Simulation summary

free-standing fluorite-type CeO2 (Fm-3m) nanosheet with (111) faces and 6 cation layers, clean surface, 1×2 supercell
functional: r²SCAN+rVV10
remark: not checked against measurements
mean bond length in cation layer 1 (counted from the surface, mean of both faces): 2.342 Å
mean bond length in cation layer 2 (counted from the surface, mean of both faces): 2.348 Å
mean bond length in cation layer 3 (counted from the surface, mean of both faces): 2.350 Å